Computed values

| formula | space group | system | method | remark | hole mass (harmonic mean over directions) [m_e] |
|---|---|---|---|---|---|
| Cs4InNbBr12 | R-3m | -0.8% uniaxial deformation along [11-20] | PBE | doubtful | 2.314 |